Calculated properties

We ran a mean-field microkinetic model on optB88-vdW//rev-vdW-DF2 (worse than guessing on published processes) on thermal ALD of TiN on N/Ti-terminated TiN(100) from Ti(CH3)Cl3, then NH3 (doses: 10 Pa for 2 s then 100 Pa for 10 s, with 5 s purges) (remark: this model missed its lab check; the model lacks some of a nitride's states, so a lack of growth may be false; growth from the precursor alone may be false; the model has no sink for the precursor's carbon, so any that stays limits growth; no sign that the precursor is stable) and found that its highest temperature of the ALD window (scanned from 50 to 400 °C) is 400 °C. When a vacancy of Mo beside O on Te's site in free-standing monolayer 2H-MoTe2 is calculated with HSE06 (remark: such values missed their lab check), the transition level above valence band (0/-1) is 0.74 eV, the transition level below conduction band (0/-1) is 0.83 eV and the transition level relative to the vacuum level (0/-1) is -4.48 eV.